DFT results

tetragonal ordered SrTe₀.₅S₀.₅ [P4/mmm, No. 123]; r2SCAN0 (remark: doubtful: it includes the strain energy of another functional's geometry); SrTe–SrS mixing energy (Fm3̄m endmembers as reference): 106.0 meV atom⁻¹